Computed values

formula & case & method & remark & result \\
\hline
amorphous InGaZnO4 (cooled at 3 K/ps) & Ga atom (bonded to 5 O and 1 H; to 5 O without the defect; 2.03 Å from the defect) at interstitial H (charge -1; as H on metal; nearest metals Zn at 1.8 Å, Zn at 2.0 Å, Ga at 2.0 Å, Ga at 2.8 Å and Zn at 3.1 Å) & HSE06 on r2SCAN geometries & such values missed their lab check; a learned potential made the glass; usually not the lowest form at this charge & quadrupole coupling C_Q of ⁷¹Ga 13.5 MHz \\
gaseous InHEt2 & name: diethylhydridoindium & binary-encounter-Bethe (BEB) theory on Hartree-Fock orbitals with an ωB97M-V threshold & not checked against measurements & electron-impact ionization rate coefficient (Maxwellian electrons, kT = 2 eV) 5e-16 m³/s; electron-impact ionization rate coefficient (Maxwellian electrons, kT = 3 eV) 3.6e-15 m³/s; electron-impact ionization rate coefficient (Maxwellian electrons, kT = 5 eV) 2.2e-14 m³/s; electron-impact ionization rate coefficient (Maxwellian electrons, kT = 10 eV) 1.1e-13 m³/s \\